{"formula": "In₃P₂As", "sg": "P3m1", "xc": "DFT (r2SCAN)", "volume [Å³ per atom]": 26.6}
{"formula": "W₃Re", "sg": "P2/m", "case": "+1% biaxial strain in the (001) plane", "xc": "WC", "theoretical electronic band gap [eV]": 0.00, "lab value": "unstrained W3Re (A15, Pm-3n): band gap 0 eV (a metal, no gap)"}
{"formula": "La₂TaNbO₈", "sg": "P2", "case": "-1% uniaxial strain along [001]", "xc": "DFT (PBEsol)", "longest Nb–neighbour distance in the first coordination sphere [Å]": 2.222, "avg. transverse strain εT [%]": 0.354}
{"formula": "Cd₂SSe", "sg": "P4̄m2", "xc": "vdW-DF-cx", "minimum optical phonon frequency ω_min at the Γ point (imaginary modes negative) [cm⁻¹]": 40.10}
{"formula": "SiGe", "sg": "Cm", "case": "+0.8% biaxial strain in the (010) plane", "xc": "DFT (PBE)", "longest Si–neighbour distance in the first coordination sphere [Å]": 2.448, "lattice strain perpendicular to the (010) planes [%]": -0.339}
{"formula": "Al₂AsBi", "sg": "P4̄m2", "xc": "DFT (PBEsol)", "Hill shear modulus [GPa]": 28.84, "Young's modulus (Voigt–Reuss–Hill average) [GPa]": 73.49, "elastic tensor component C11 [GPa]": 100.9, "elastic tensor component C12 [GPa]": 22.24, "elastic tensor component C13 [GPa]": 40.30, "elastic tensor component C33 [GPa]": 80.27}
{"formula": "2H-WSe2", "sg": "P63/mmc", "case": "+1% biaxial strain in the (0001) plane, other dimensions held", "xc": "PBE+D3(BJ)", "total energy per atom referenced to zero strain [meV/atom]": 2.773, "average of the two in-plane principal stresses (tension taken as positive) [GPa]": 2.280}
{"formula": "In₂S₃", "sg": "R3̄m", "case": "+1.5% biaxial strain in the (0001) plane, other dimensions held", "xc": "PBE+D3(BJ)", "total energy per atom referenced to zero strain [meV/atom]": 4.584, "average of the two in-plane principal stresses (tension taken as positive) [GPa]": 2.221}